We ran RPBE on r2SCAN+rVV10 geometries on (100)-oriented t-ZrO2 (P42/nmc) between two platinum (110) electrodes shorted together (8-cation-layer film on the polar-phase lattice, indexed pseudocubically, 4-fold axis in the plane parallel to the polar phase's long axis, fcc Pt coherently strained to the film, sharp interfaces, monodomain) (remark: not checked against measurements; the electrode is strained by up to 5.3%; an electrode reconstructed) and found that its magnitude of the film's internal electric field along the surface normal is 0.2 MV/cm.